InGaZnO₄ in a low-density amorphous state at 5.53 g/cm³, In atom (bonded to 5 O; 2.99 Å from the defect) at interstitial H (charge +1; as a hydroxyl; nearest metals In at 2.6 Å, Ga at 2.6 Å, In at 3.0 Å, Ga at 3.0 Å and Zn at 3.5 Å) / r2SCAN (remark: such values missed their lab check, which had only other elements; a learned potential made the glass; includes a lasting rearrangement of the glass) / quadrupole coupling constant C_Q of ¹¹⁵In: -263 MHz / electric field gradient asymmetry parameter: 0.47
amorphous In-Ga-Zn-O (In:Ga:Zn = 2:1:1), In atom (bonded to 6 O; 3.91 Å from the defect) at interstitial H (charge -1; as H on metal; nearest metals In at 1.8 Å, In at 1.9 Å, Ga at 2.8 Å, In at 3.4 Å and Ga at 3.5 Å) / HSE06 on r2SCAN geometries (remark: such values missed their lab check, which had only other elements; a learned potential made the glass; usually not the lowest form at this charge) / quadrupole coupling constant C_Q of ¹¹⁵In: 131 MHz
amorphous In-Ga-Zn-O (In:Ga:Zn = 2:2:1), In atom (bonded to 5 O at 2.06 to 2.23 Å), defect-free, melt-quenched sample 4 / r2SCAN with semicore states (remark: such values missed their lab check, which had only other elements; a learned potential made the glass; the sign means little, as η is near 1) / quadrupole coupling constant C_Q of ¹¹⁵In: 169 MHz